Calculated properties

r²SCAN+rVV10 predicts that a gain peak (mostly the O-H stretch of OH bonded to Si) in the infrared difference spectrum (after less before, reacting groups only, field normal to the surface, 20 cm-1 line width) of the step O-H* + SiH2I2 → O-SiH2I* + HI on hydroxylated α-cristobalite SiO2(101) (single silanols, 4.9 OH/nm²) (cell covering 1.6 square nanometres) (remark: such values missed their lab check in r2SCAN+rVV10; the product may have lower forms) has a harmonic frequency of 3839 cm-1.
rev-vdW-DF2 predicts that the band of the skeletal bend at Si bonded to three C and three Ru (mixed with the symmetric Ru-Si stretch of Si bonded to three C and three Ru; Ru-C stretch of CH3 bonded to Ru and Si; one mode per cell) at the reacting site before the step SiMe3* → SiMe2* + Me* (earlier: SiMe3(NMe2) dissociates at its bond to NMe2) on uncovered (0001) face of ruthenium (cell covering 1.0 square nanometres) (remark: such values missed their lab check in r2SCAN+rVV10) has a harmonic frequency of 325 cm-1.